## clean Si(111)-(2×2) adatom–rest-atom surface, surface Si atom (bonded to 3 Si, and to Cl of the adsorbate; 1.2 Å below the adsorbate-free surface's top heavy atom) beside reacted ZrCl4 (split into Cl3Zr (on Si) and Cl (on Si)), coverage 0.65 per nm²
PBEsol ΔSCF on r2SCAN+rVV10 geometries results
remark: its lab check passed, but had no case like this; the real surface's full reconstruction is left out; other products may be lower
EB(Si 2p3/2) (adsorbate-free surface E_vac = 0, calibrated to one experimental line): 105.04 eV
ΔEB(Si 2p3/2) relative to the substrate line: 0.82 eV